Calculations on an O atom (bonded to 1 Ga and 3 Zn; 2.89 Å from the defect) at interstitial H (charge +1; as a hydroxyl; nearest metals Ga at 2.5 Å, Zn at 2.6 Å, Zn at 2.7 Å, Ga at 2.8 Å and Zn at 3.0 Å) in a-Ga-Zn-O (cation ratio Ga:Zn = 1:2) with HSE06 on r²SCAN geometries (remark: such values missed their lab check; a learned potential made the glass; includes a lasting rearrangement of the glass) yield a nuclear quadrupole coupling constant C_Q of ¹⁷O of 1.33 MHz.